{"compound": "Ti2RhNiSb2", "space_group": "R3m", "system": "(11-20) surface, 4.2 Å film", "method": "r²SCAN", "ionization energy [eV]": 4.4}